When a cadmium-for-zinc substitution (Cd(Zn)) in Cu2O4SnZn (C2/m, No. 12) (1 of 4 replaced) is calculated with WC (remark: doubtful: it includes the strain energy of another functional's geometry), the energy of substitution is 0.9 eV.
We ran PET-OMat-S (machine-learned potential) on a nickel-for-copper substitution (Ni(Cu)) in CuRh5Ti4 (P4/mmm, No. 123) (1 of 4 replaced) and found that its energy of substitution is 0.3 eV.
We ran DFT-HSE06 on a titanium-for-scandium substitution (Ti(Sc)) (site 1 of 3) in C2Ge2Sc3Zr (P3m1, No. 156) (1 of 12 replaced) and found that its energy of substitution is -0.3 eV.
When a bromine-for-tellurium substitution (Br(Te)) in ordered GeSe0.5Te0.5 (R3m, No. 160) (1 of 7 replaced) is calculated with DFT-PBEsol, the energy of substitution is 0.1 eV.